Calculated properties

When N on O's site in tetragonal LaVO4 in I41/amd is calculated with r2SCAN with HSE06 band edges, the 300 K emission peak width (FWHM) for capture of a VBM hole by the -1 charge state is 0.64 eV.
When Mg vacancy in MgZnSeS in R3m is calculated with r2SCAN with HSE06 band edges, the zero-phonon line (ZPL) for electron capture at q = -1 is 1.57 eV, the lattice relaxation energy for electron capture by the -1 charge state is 0.57 eV, the average phonon energy for electron capture in charge state -1 is 22 meV, the lower limit on the Huang–Rhys factor for electron capture by a center of charge -1 is 25.8, the classical CC-diagram barrier to nonradiative electron trapping by a defect of charge -1 is 0.44 eV and the free-to-bound emission peak (radiative electron capture, initial q = -1) is 1.01 eV.
When the (001) surface of Ba3In2O5F2 in I4/mmm (ending in F over Ba) is calculated with r2SCAN meta-GGA, the E_surf is 0.34 J m⁻².
When oxygen incorporated on the phosphorus sublattice (O_{P}) in tetragonal Zn₂GeSiP₄ in I-4, no. 82 is calculated with r2SCAN with HSE06 band edges, the zero-phonon line (ZPL) for hole capture at q = -1 is 0.99 eV, the reorganisation energy λ for hole capture by a centre of charge -1 is 0.38 eV, the mean phonon energy of the q → q + 1 hole-capture transition with q = -1 is 29 meV, the lower limit of the Huang-Rhys parameter for hole capture at q = -1 is 13.0, the classical activation barrier to radiationless hole capture at a centre of charge -1 is 0.24 eV and the peak photon energy emitted if hole capture by the -1 charge state is radiative is 0.61 eV.
We ran r2SCAN with HSE06 band edges on chromium incorporated on the lithium sublattice (Cr_{Li}) in half-Heusler LiAlGe (at the defect's most favorable μ limit) (remark: further charges may be stable) and found that its energy of defect formation with the Fermi level at the gap centre is 0.94 eV.
When a vacancy on the oxygen sublattice (V_{O}) in α-selenium(IV) oxide (8h position, fractional coordinates 0.06, 0.83, 0, optimal growth conditions for forming this defect) is calculated with r2SCAN+rVV10 with HSE06 band edges (remark: further charges may be stable; The perfect crystal gains by a distortion that a defect or a carrier set off in another calculation, so it is probably unstable at 0 K, and these numbers are for the undistorted form), the E_f(q = +2, EF = E_VBM) is -2.04 eV, the E_f(q = +1, EF = E_VBM) is -0.63 eV and the E_f(q = 0, EF = E_VBM) is 1.02 eV.
We ran r2SCAN meta-GGA on tetragonal Sr₄Mg₃Ag(100) in P4/mmm, no. 123 (top layer 4 Sr, then Mg₃Ag and, on the other side, top layer Mg₃Ag, then 4 Sr) and found that its mean E_surf is 0.62 J m⁻² and its mean tensile surface stress averaged over in-plane directions is 0.4 N/m.
We ran HSE06 hybrid DFT on a vacancy on the vanadium sublattice (v_{V}) in monoclinic Sr₂VN₃ in C2/c, no. 15 and found that its (3+/+) level relative to the valence band maximum is 0.87 eV, its (3+/+) level's depth below the conduction band minimum is 1.66 eV, its (+/0) level relative to the valence band maximum is 1.79 eV and its (+/0) level's depth below the conduction band minimum is 0.75 eV.